Calculations on the (110) surface plane of cobalt metal (Fm-3m, No. 225) (film 12.2 angstroms in thickness) with GGA-PBE (remark: doubtful) yield a density of states within about 0.2 eV of the Fermi energy of 2.641 states/eV per atom.